Calculated properties

Task: estimate the LAK on r²SCAN geometries result for a Zn atom (bonded to 4 O; 3.57 Å from the defect) at an O vacancy holding two H (charge 0; as two H on metals; the missing O was bonded to 1 In and 3 Zn; nearest metals Zn at 2.1 Å, Zn at 2.1 Å, Zn at 2.3 Å, In at 2.3 Å and Zn at 3.2 Å) in amorphous In-Zn-O with In:Zn = 1:3 (remark: such values missed their lab check; a learned potential made the glass; the sign means little, as η is near 1).
Answer: C_Q(⁶⁷Zn) -14.2 MHz

Task: estimate the r2SCAN meta-GGA result for a Zn atom (bonded to 4 O; 3.88 Å from the defect) at an O vacancy (charge +2; the missing O was bonded to 2 In and 1 Ga; nearest metals Ga at 1.9 Å, In at 2.4 Å, In at 2.6 Å, Ga at 3.5 Å and Ga at 3.5 Å) in a-InGaZnO₄ cooled at a rate of 270 × 10¹² K/s (remark: such values missed their lab check; a learned potential made the glass).
Answer: C_Q(⁶⁷Zn) -12.6 MHz and EFG asymmetry parameter η 0.84